Simulation summary

We ran hybrid DFT (HSE06) on a Se_Br center in actinium oxybromide (AcOBr) (#129) (12.5% Se) and found that its calculated widest gap near the Fermi level is 3.330 eV, its calculated gap between filled and empty levels is 1.401 eV, its net spin moment of the cell is 1 μB and its largest spin moment on one atom is 0.488 μB.